When the band of the O-H stretch of OH bonded to Zr (one mode per cell) at the reacting site after the step Zr-O-H* + Hf(NMe2)4 → Zr-O-Hf(NMe2)3* + HNMe2 (earlier: ZrCl4 binds at O-H and loses Cl as HCl, then H2O replaces the grafted group's Cl with OH, releasing HCl (three times)) on hydroxylated α-cristobalite SiO₂(101) (single silanols, 4.9 OH/nm²) (1.6 nm² supercell) is calculated with r2SCAN+rVV10 (remark: such values missed their lab check in r2SCAN+rVV10; the product may have lower forms), the harmonic wavenumber is 3849 cm-1, the anharmonic wavenumber (Morse estimate) is 3664 cm-1 and the harmonic wavenumber with D in place of H is 2804 cm-1.